1. aqueous Al-N scission with HF as the etching species (Al(OH)2(H2O)-NHAl(OH)2(H2O) cluster for AlN), pathway with the entering group first bound to the metal, at 1 M etchant with 3 more explicit waters: DLPNO-CCSD(T)/CBS//B3LYP-D4 plus ωB97M-V/SMD solvation (remark: this method missed its lab check; the metal has fewer neighbors than in many solids, so may react far more easily than its film; the metal may hold too few waters; ωB97M-V's barriers on metals are below measured ones; forms with a further bridge, which can be much lower, were left out) overall free-energy barrier ΔG‡ (25 °C, largest climb from the reactants or any earlier minimum) 47.0 kJ mol⁻¹, common logarithm of the transition-state theory (TST) rate per bond per second in 1 molar etchant at 25 °C 4.6
2. breaking of the Hf-O bond in a cluster model of HfO2, Hf(OH)3-OHf(OH)3, on reaction with F⁻ in the aqueous phase, 1 further explicit water, etchant at 1 mol/L, a path on which the metal first binds the new group: LC-ωPBE-D3(BJ)/SMD//B3LYP-D4 (remark: this method missed its lab check; the metal has fewer neighbors than in many solids, so may react far more easily than its film; the metal may hold too few waters; with so few waters the separated reactants lie too high, so the etchant seems too reactive; ωB97M-V's barriers on metals are below measured ones; forms with a further bridge, which can be much lower, were left out) overall free-energy barrier ΔG‡ (25 °C, largest climb from the reactants or any earlier minimum) 64.5 kJ mol⁻¹, common logarithm of the transition-state theory (TST) rate per bond per second in 1 molar etchant at 25 °C 1.5
3. Si-H oxidation of Si(OH)2F-H by CH3COOOH(aq), 1 M etchant, 3 extra explicit solvent waters, competing path to the lowest found, oxidation in multiple steps: ωB97M-V/SMD//B3LYP-D4 (remark: this method missed its lab check; probably too high, as this functional overestimates saddles with a long O-O bond) overall free-energy barrier ΔG‡ (25 °C, largest climb from the reactants or any earlier minimum) 104.4 kJ mol⁻¹
4. aqueous reaction of HCl with Si(NH2)3–NH2 (a molecular model of silicon nitride) to cleave the Si–N linkage, associative mechanism, not the lowest pathway located, 3 additional explicit waters, preformed etchant complex at 1 mol/L: PBE0-D3(BJ)/SMD//B3LYP-D4 (remark: this method missed its lab check; ωB97M-V's Si-N barriers are far below those from measured etch rates) overall free-energy barrier ΔG‡ (25 °C, largest climb from the reactants or any earlier minimum) 61.2 kJ mol⁻¹
5. Ge–H bond scission by HF2⁻(aq) in the SiGe model cluster GeH(SiH3)(OH)–H, explicit solvation by 3 further H2O, 1 mol dm⁻³ etchant, by an associative mechanism: ωB97M-V/C-PCM//B3LYP-D4 (remark: this method missed its lab check; ωB97M-V's barriers for Ge and SiGe are far above those from measured etch rates) overall free-energy barrier ΔG‡ (25 °C, largest climb from the reactants or any earlier minimum) 118.5 kJ mol⁻¹, common logarithm of the transition-state theory (TST) rate per bond per second in 1 molar etchant at 25 °C -8.0
6. Si–H bond scission by HF2⁻(aq) in the SiGe model cluster Si(GeH3)2(SiH3)–H, explicit solvation by 3 further H2O, 1 mol dm⁻³ etchant, by an associative mechanism: r2SCAN-D4/SMD//B3LYP-D4 (remark: this method missed its lab check) overall free-energy barrier ΔG‡ (25 °C, largest climb from the reactants or any earlier minimum) 77.7 kJ mol⁻¹, common logarithm of the transition-state theory (TST) rate per bond per second in 1 molar etchant at 25 °C -0.8
7. H3PO4-induced Ga–O cleavage of Ga(OH)2(H2O)–OZn(OH)(H2O)2 in the aqueous phase (cluster representing an oxide of In, Ga, Zn or Sn, such as IGZO or ITO), pathway with the entering group first bound to the metal, at 1 M etchant with 3 more explicit waters: PBE0-D3(BJ)/SMD//B3LYP-D4 (remark: this method missed its lab check; the metal has fewer neighbors than in many solids, so may react far more easily than its film; the metal may hold too few waters; ωB97M-V's barriers on metals are below measured ones; forms with a further bridge, which can be much lower, were left out) overall free-energy barrier ΔG‡ (25 °C, largest climb from the reactants or any earlier minimum) 49.1 kJ mol⁻¹, common logarithm of the transition-state theory (TST) rate per bond per second in 1 molar etchant at 25 °C 4.2
8. Si-H scission by HF (aq., SiH(SiH3)2-H cluster for Si), explicit solvation by 3 further H2O, 1 mol dm⁻³ etchant, by an associative mechanism: ωB97M-V/C-PCM//B3LYP-D4 (remark: this method missed its lab check) overall free-energy barrier ΔG‡ (25 °C, largest climb from the reactants or any earlier minimum) 99.0 kJ mol⁻¹, common logarithm of the transition-state theory (TST) rate per bond per second in 1 molar etchant at 25 °C -4.6